GFN1-xTB (tight binding) run on Al5InP3As3 in Pm finished: mixing enthalpy with respect to Pm In₂PAs and Pm Al₂PAs = -118.7 meV/atom
RPBE run on AlInPAs in Pm, no. 6 (remark: doubtful: it includes the strain energy of another functional's geometry) finished: mixing enthalpy with respect to Pm In₂PAs and Pm Al₂PAs = 17.14 meV/atom